First-principles data

Compound; Symmetry; experiment; Method; Calculated minimum direct energy gap [eV]
tetragonal Ga3Al2Sb5; I-4m2; Al0.4Ga0.6Sb (alloy, F-43m): band gap 1.16 eV (300 K, cast ingot, p-type 8.6e17 to 2.8e18 cm-3, optical); DSH; 1.229